Simulation summary

Formula	Case	Method	Remark	Mean length of the stretching bonds [Å]	Cartesian force constant between the bond's two atoms (along the bond) [eV/Å²]
(101)-oriented alpha-cristobalite SiO2 with 4.9 Q3 Si-OH surface sites per nm²	band of the C-H stretch of CH3 bonded to N (the lower in wavenumber of 2 such; 4 modes per cell) at the reacting site after the step O-SiMe3* + Sn(NMe2)4 → O-Sn(NMe2)3* + SiMe3(NMe2) (earlier: SiMe3(NMe2) binds at O-H and loses NMe2 as HNMe2), slab model with a cell area of 1.6 nm²	r2SCAN+rVV10	the product may have lower forms	1.101	27.4